TaW2Mo4 (Cm), (010) surface, 6.3 Å film | r²SCAN | electron work function: 4.06 eV
platinum disulfide (No. 61), isolated sheet, 3-layer stack | LDA | IP: 5.56 eV
FeSi2 (Cmce) | HSE | theoretical largest gap near EF: 1.637 eV | theoretical ε(lowest unoccupied) − ε(highest occupied): 1.637 eV [lab value: band gap 0.86 eV (β, 77 K, indirect, optical measurements)]
strontium zirconium selenide (No. 62) | GGA-PBEsol | theoretical band gap Eg: 0.21 eV
TiSe₂S (No. 11) | rev-vdW-DF2 | electronic DOS in a window of about ±0.4 eV centered on the Fermi energy: 0.193 states/eV per atom | alloy formation enthalpy from the P21/m parent compounds TiS₃ and TiSe₃: 6.527 meV atom⁻¹
Cs₄Au₂AsBi (No. 38), Ge dopant on a Bi site (GeBi), substituted fraction x = 1/4 | SOGGA | total magnetic moment per cell: 1 μ_B | largest on-site spin moment: 0.181 μ_B
ScSb₃Se₄Te₂ (No. 6), isolated sheet, 1 layer thick | LDA (remark: doubtful) | EA: 4.08 eV
Ga₄InTe₇ (No. 31), Cd dopant on a Ga site (CdGa) (site 2 of 2), substituted fraction x = 1/8 | PET-OMat-S (machine-learned potential) | substitution energy: 0.16 eV
HgCuAgSiS₄ (No. 82), (1 0 0) slab, 8.3 Å thin film | GGA-PBEsol | E_surf: 0.62 J m-2
Sn₂Pt₉Sb (No. 123), neutral N interstitial defect (Nᵢ), 24-site supercell | GGA-PBEsol | electronic DOS in a window of about ±0.4 eV centered on the Fermi energy: 0.447 states/eV per atom
monoclinic indium vanadate (No. 12), Zr dopant on an In site (Zr_In) (site 2 of 2), substituted fraction x = 1/4 | r²SCAN | total magnetic moment per cell: 1 μ_B | largest on-site spin moment: 0.364 μ_B
Zn₂Cd₂S₃Se (No. 8) | MACE-MPA-0 (machine-learned potential) | Debye temperature from elastic wave velocities: 246.1 K